Calculated properties

HfZr4N5 [I4/mmm], +2.25% biaxial strain in the (110) plane, other dimensions held by GGA-PBEsol => N(E) within ~0.2 eV of EF 0.336 states/eV per atom, strain energy 23.51 meV/atom, mean in-plane normal stress in the tension-positive convention 13.74 GPa
WPdTe3Se [P3m1] by HSE12s => calculated band gap Eg 0.00 eV
HfPtS4 [P1] by rev-vdW-DF2 => enthalpy of formation -1.03 eV atom⁻¹
V2Pd3Pt3 [Fmmm] by r²SCAN => average volume per atom 14.7 A^3/atom